When a Hf–H defect pair (Hf_Al–Hᵢ) in α-Al₂O₃ (space group R-3c, no. 167) (charge -1, C1 but nearly C3 symmetry, atom: the defect's H, with 1 Al, 1 Hf and 2 O as neighbours) is calculated with r²SCAN, the single-atom (Einstein) wavenumber (stiffest axis, with all other atoms held) is 2354 cm-1, the single-atom (Einstein) wavenumber (middle axis, with all other atoms held) is 1173 cm-1 and the single-atom (Einstein) wavenumber (softest axis, with all other atoms held) is 1149 cm-1.
We ran HSE06 on r2SCAN geometries on 90° Shockley partials in GaAs (space group F-43m, no. 216) (Burgers vector 1/6⟨112⟩, line along ⟨110⟩, glide plane (111), core structure: glide set, with the single-period reconstruction, dipole array with cores 20 Å apart) (remark: not checked against measurements; the cell has little or no gap, so it may not be converged) and found that its line energy (core, elastic and stacking fault parts, mean of the As and Ga cores) is 0.619 eV/Å.
We ran LDA on polar orthorhombic (Pca21) Hf0.5Zr0.5O2 (clamped to the polar phase's (001) plane at +1% biaxial strain, in its own lowest orientation, one quasi-random Hf16Zr16O64 cell) (remark: not checked against measurements) and found that its energy relative to the polar Pca21 film is -3.8 meV per formula unit.
When the surface reaction MoO₂F₂_ads → MoOF₂_ads + O_ads on single-crystal Mo(110) is calculated with harmonic transition-state theory on r2SCAN+rVV10//rev-vdW-DF2 (remark: the same calculation in rev-vdW-DF2 missed its lab check on barriers; it probably has a faster way to split), the log10 of the forward rate constant in s⁻¹ (200 °C) is 10.8, the log10 of the forward rate constant in s⁻¹ (300 °C) is 11.2, the log10 of the forward rate constant in s⁻¹ (400 °C) is 11.4, the log10 of the backward rate constant in s⁻¹ (300 °C, per site at unit coverages) is 7.0 and the log10 of the reaction probability per collision from the gas (300 °C) is 0.0.
When a neutral Be atom interacting with a neutral Au atom in vacuum (most stable electronic state found, E = 0 for the dissociated atoms) is calculated with scalar-relativistic CCSD(T) (remark: not checked against measurements), the interaction energy (0.45 Å apart) is 703.7 eV, the interaction energy (0.5 Å apart) is 517.2 eV, the interaction energy (0.6 Å apart) is 296.6 eV, the interaction energy (0.7 Å apart) is 179.0 eV, the interaction energy (0.8 Å apart) is 110.3 eV and the interaction energy (0.9 Å apart) is 67.40 eV.
When the reaction [Pd(H₂O)₄]²⁺ ⇌ [Pd(OH)(H₂O)₃]⁺ + H⁺ in aqueous solution is calculated with r2SCAN-D4/SMD//B3LYP-D4 with no outer waters and a literature proton hydration energy (remark: the same calculation in ωB97M-V/SMD missed its lab check; the method's mean absolute error on like measurements is 4.0 log units), the pKa at 25 °C is -2.5.
We ran CCSD(T)//ωB97X-D3(BJ) on gaseous PtO (name: platinum monoxide) and found that its adiabatic ionization energy is 9.93 eV.
When Ag (single atom) / free-standing pristine 1L 1T-TiS₂ is calculated with rev-vdW-DF2 on r2SCAN+rVV10 geometries (remark: the same calculation in r2SCAN+rVV10 missed its lab check), the binding energy (at its deepest site, against the free atom, positive if bound) is 1.88 eV and the energy relative to the free atom (at the transition state for passing through) is 0.81 eV.
We ran B3LYP-D4/C-PCM with no outer waters on the [InCl₄(H₂O)₂]⁻ anion in water (distorted octahedral coordination, spin singlet) and found that its shortest bond length from In to Cl is 2.485 Å, its longest bond length from In to Cl is 2.501 Å, its shortest bond length from In to water is 2.388 Å and its longest bond length from In to water is 2.397 Å.
We ran LAK on r2SCAN geometries on a Ga atom (neighbours O at 1.82, 1.83 and 1.85 Å; H at 1.61 Å; nearest metal Ga at 3.18 Å; 1.61 Å from the defect) at an O vacancy holding one H (charge 0; as H on metal; the missing O was bonded to 3 Ga; nearest metals Ga at 1.8 Å, In at 2.0 Å, Ga at 2.7 Å, Ga at 3.3 Å and Ga at 3.4 Å) in amorphous ternary oxide containing indium and gallium in a mole ratio of 1 to 1 (remark: not checked against measurements; a learned potential made the glass; the isotropic part lacks core polarization; this form is never the stable one in HSE06) and found that its isotropic ⁶⁹Ga hyperfine coupling is 37.7 MHz, its principal ⁶⁹Ga hyperfine value (smallest in size) is 34.4 MHz, its principal ⁶⁹Ga hyperfine value (middle in size) is 34.8 MHz and its principal ⁶⁹Ga hyperfine value (largest in size) is 43.8 MHz.
We ran r2SCAN+rVV10 on rescaled rev-vdW-DF2 geometries on Al in place of one Si atom 2.1 Å below the Ru/Si-terminated CsCl-type RuSi(110) surface (remark: the same calculation in rev-vdW-DF2 missed its lab check on pure metals) and found that its substitution energy (Al taken from solid Al, Si returned to solid Si) is -0.46 eV and its segregation energy (from the like site 4.2 Å deep, negative if this site is favored) is 0.13 eV.
We ran HSE06 on r2SCAN geometries on an O atom (bonded to 2 Ga and 1 Zn; 2.87 Å from the defect) at interstitial H (charge +1; as a hydroxyl; nearest metals Ga at 2.5 Å, Zn at 2.6 Å, Zn at 2.6 Å, Zn at 2.7 Å and Zn at 2.7 Å) in amorphous In-Ga-Zn oxide (In:Ga:Zn = 1:3:2) (remark: such values missed their lab check; a learned potential made the glass) and found that its quadrupole coupling C_Q of ¹⁷O is 4.94 MHz.
We ran DLPNO-CCSD(T)/CBS//B3LYP-D4 plus ωB97M-V/SMD solvation on the reaction of F⁻(aq) with the low-k SiOCH model cluster Si(CH₃)₂(OH)-CH₃ that breaks the Si–C bond (with 3 extra water molecules treated explicitly, 1 mol L⁻¹ etchant, direct pathway involving no adduct) (remark: this method missed its lab check) and found that its Gibbs energy barrier at 25 °C (largest rise from the reactants or any minimum reached first) is 173.9 kJ/mol and its log10 of the Eyring rate per bond in s⁻¹ (25 °C, 1 mol/L of etchant) is -17.7.
When Al(C₂H₅)F(a) → AlF(a) + C₂H₅(a), IrAl(110), Al/Ir termination is calculated with RPBE//rev-vdW-DF2 (remark: this method puts whole depositions too far uphill), the reaction energy (each species adsorbed separately) is 0.04 eV.
When Ga₀.₇₅Sc₀.₂₅N (wurtzite), In content 4.17% of cation sites (cell and ions relaxed to zero stress, one Ga₃₄Sc₁₂In₂N₄₈ SQS cell, single ferroelectric domain) is calculated with LDA (remark: the same calculation in r2SCAN+rVV10 missed its lab check), the piezoelectric constant d33 is 9.8 pm/V, the piezoelectric constant d31 is -4.0 pm/V, the piezoelectric constant d15 is -3.9 pm/V and the piezoelectric constant d33,f of a clamped film (along c) is 5.98 pm/V.
We ran LC-ωPBE-D3(BJ)/SMD//B3LYP-D4 on hydrolysis of the Y–O bond in the Y₂O₃ cluster model Y(OH)₂(H₂O)-OY(OH)₂(H₂O) by H2O in aqueous solution (+3 explicit H2O, pure H2O, hydrolysis) (remark: this method missed its lab check; rough, as its top isn't a saddle; the metal has fewer neighbors than in many solids, so may react far more easily than its film; the metal may hold too few waters; ωB97M-V's barriers on metals are below measured ones; forms with a further bridge, which can be much lower, were left out) and found that its Gibbs energy barrier at 25 °C (largest rise from the reactants or any minimum reached first) is 35.1 kJ/mol and its log10 of the Eyring rate per bond in s⁻¹ (25 °C, in pure water) is 6.6.
When the reaction [C2H5O]* + Mo(NtBu)2(NMe2)2 → NMe2* + [C2H5O]Mo(NtBu)2(NMe2) (Mo(NtBu)2(NMe2)2 = bis(tert-butylimido)bis(dimethylamido)molybdenum) at a full inhibitor layer of ethanol (bound by EtOH → C2H5O* + ½ H2; 6.7 per nm²) on bare TiN(100) slab (10 Pa gas pressure, 1.78 nm² cell) is calculated with transition-state theory on r2SCAN+rVV10 (remark: not checked against measurements; from a constrained structure, not a true saddle; with estimated vibrations), the log10 of the prefactor of the reaction from the adsorbed state in s⁻¹ (250 °C) is 8.6 and the log10 of the rate constant of the reaction from the adsorbed state in s⁻¹ (250 °C) is -35.4.
When the gas-phase dissociative electron attachment e⁻ + WO2I2 → WOI2 + O⁻ is calculated with PBE0-D3(BJ)//ωB97X-D3(BJ) (remark: not checked against measurements), the thermochemical threshold energy at 0 K is 5.46 eV.
When the gas-phase dissociation Ru(O)H2 → RuH2 + O is calculated with B2GP-PLYP-D3(BJ)//ωB97X-D3(BJ) (remark: not checked against measurements), the bond dissociation energy at 0 K is 5.31 eV.
When Cu₂Al₃ (space group P-3m1, no. 164) (stoichiometric composition) is calculated with r2SCAN + transition-state theory with r2SCAN vibrations (remark: this method missed its lab check on diffusion in compounds; a lower path may exist), the Arrhenius activation energy at 300 °C of the net-transport (not tracer) diffusivity of whole formula units (along c) is 1.52 eV, the log10 of the net-transport (not tracer) diffusivity of whole formula units in cm²/s at 100 °C (along c) is -21.9, the log10 of the net-transport (not tracer) diffusivity of whole formula units in cm²/s at 300 °C (along c) is -14.7, the log10 of the net-transport (not tracer) diffusivity of whole formula units in cm²/s at 400 °C (along c) is -12.7, the prefactor of the net-transport (not tracer) diffusivity of whole formula units (along c) is 0.04 cm²/s and the activation volume of the net-transport (not tracer) diffusivity of whole formula units (along c) is 1.11 atomic volumes.
We ran rev-vdW-DF2 on solid Zn4(C2H7N2)4(Et)4 (C2H7N2 has SMILES CN(C)[NH-]) (molecular crystal, SG P21/c, 4 f.u./primitive cell) and found that its density is 1.562 g/cm³ and its lattice constant along the unique axis is 14.507 Å.
When the reaction Ni(CH₂CHCH₂)(a) → Ni(CH₂CCH₂)(a) + H(a) on δ-Ni₂Si(100), Ni termination, b < a < c axis convention is calculated with harmonic transition-state theory on r2SCAN+rVV10//rev-vdW-DF2 (remark: the same calculation in rev-vdW-DF2 missed its lab check on barriers; the barrier may be too low, as DFT didn't follow the whole path), the log10 of the forward rate constant in s⁻¹ (200 °C) is 3.0, the log10 of the forward rate constant in s⁻¹ (300 °C) is 4.8, the log10 of the forward rate constant in s⁻¹ (400 °C) is 6.1 and the log10 of the backward rate constant in s⁻¹ (300 °C, per site at unit coverages) is 9.2.
When a F–vacancy defect pair (F_N–V_Ga) in GaN (charge 0, spin 1/2, about C1 symmetry, nucleus: F with 3 Ga at 2.06 to 2.11 Å, part of the defect, 3.62 Å from the atom with the most spin) is calculated with HSE06, the net spin on the atom (in its Voronoi cell) is 0.000 electrons.
We ran RPBE at r2SCAN's lattice on a vacancy–H defect pair (V_O–Hᵢ) in ferroelectric orthorhombic HfO₂ (net charge +1, oxygen site of coordination number 3, defect symmetry C1) (remark: the H fills the vacancy) and found that its bond length H-Hf (the shortest at the defect) is 2.094 Å.
When the gas-phase dissociative ionization e⁻ + WCl(OH) → WCl + OH⁺ + 2 e⁻ is calculated with CCSD(T)//ωB97X-D3(BJ) (remark: not checked against measurements; a ground state's spin is unsure), the thermochemical threshold energy at 0 K is 18.03 eV.
We ran DD-RSH-CAM on a S substitutional on O in HfZrO₄ (space group P2₁, no. 4) (ordered alloy, substitution at a 2a site surrounded by 2 zirconium, 1 hafnium and 1 oxygen atoms, on average 2.21 Å away) (remark: a charge may not be stable) and found that its transition level above valence band (-1/-2) is 6.08 eV and its transition level below conduction band (-1/-2) is 0.66 eV.
When the breakup of the free negative ion IrF₃Cl⁻ into IrF₂Cl⁻ and F fragments is calculated with ωB97M-V//ωB97X-D3(BJ) (remark: not checked against measurements; a ground state's spin is unsure), the dissociation energy at 0 K is 4.64 eV.
We ran ωB97M-V//PBE0-D3(BJ) on the gas-phase reaction Ti(NMe2)2(OH)2 → Ti(NMe2)(OH)2 + NMe2 (remark: not checked against measurements; unsure, as CCSD(T) disagrees) and found that its bond dissociation enthalpy at 298 K is 284.0 kJ/mol, its Gibbs energy of reaction at 298 K and 1 bar is 229 kJ/mol, its Gibbs energy of reaction at 500 K and 1 bar is 191 kJ/mol and its Gibbs energy of reaction at 700 K and 1 bar is 154 kJ/mol.
We ran B2GP-PLYP-D3(BJ)//ωB97X-D3(BJ) on the gas-phase dissociative ionization e⁻ + Hf(OiPr)3 → Hf(OiPr)2⁺ + OiPr + 2 e⁻ (remark: not checked against measurements) and found that its thermochemical threshold energy at 0 K is 10.93 eV.
We ran GGA-PBEsol on diffusion of the Si self-interstitial along the coincidence interface of tetragonal MoSi2(110) with Ti-terminated TiN(111) (4:9 coincidence cell, rotation angle 0.1°, TiN strained by 0.9% and 0.6%) (remark: the same calculation in r2SCAN missed its lab check; an idealized interface; may depend on the cell's width) and found that its migration barrier (along [-111]) is 1.15 eV, its migration barrier (in the plane, perpendicular to [-111]) is 1.15 eV, its migration barrier in the easiest direction minus the bulk's is 0.73 eV and its migration barrier in the easiest direction minus the bulk's, plus the segregation energy is -1.61 eV.
We ran HSE06 on r2SCAN+rVV10 geometries on Mo-site-doped 2H-MoSe₂ (P63/mmc) with an atomic ratio Nb/(Mo + Nb) of 4.17% (6.7×10²⁰ cm⁻³) (layered bulk, neutral dopants in a periodic supercell, undoped r2SCAN+rVV10 lattice parameters, without SOC) (remark: not checked against measurements) and found that its Fermi level below the valence band edge (undoped host with as many holes in rigid bands) is 0.303 eV and its density of states at the Fermi level (undoped host with as many holes in rigid bands) is 5e+21 per eV per cm³.
We ran HSE06//r2SCAN+rVV10 on the removal of one surface atom as InCl(g) on initially bare InP(110), after adsorbing 8.2 Cl per nm² (1.47 nm² cell) (remark: not checked against measurements; a rebuilt layer, which a real surface needn't reach; an upper bound) and found that its removal energy (at the easiest site found, with any ligands taken from the surface) is 1.63 eV.